Computed values

| compound | symmetry | case | method | strain energy per atom [meV per atom] | longitudinal stress in uniaxial tension (+) or compression (−) [GPa] |
|---|---|---|---|---|---|
| orthorhombic Fe1 Ni2 Pt1 | #25 | +1.5% uniaxial strain along [100], other dimensions held | EAM (force field) | 1.802 | 3.264 |